With r2SCAN meta-GGA, we obtain for ScRh₂B₂ (I4/mmm) a Vzz(Sc) of -4.82 ×10²¹ V/m², an asymmetry parameter η of the Sc EFG tensor of 0.00, an abs(CQ) for Sc of 25.7 MHz, a max. NQR freq. (Sc) of 5.50 MHz, a Vzz(Rh) of 9.03 ×10²¹ V/m² and an asymmetry parameter η of the Rh EFG tensor of 0.00.
Calculations on CoAsTe (P2₁3) with r2SCAN+SOC yield an Eg (r2SCAN+SOC) of 0.54 eV.